formula, space group, method, incompressibility [GPa]
monoclinic Al3Rh, C2/c, PET-OMAD-S (machine-learned potential), 126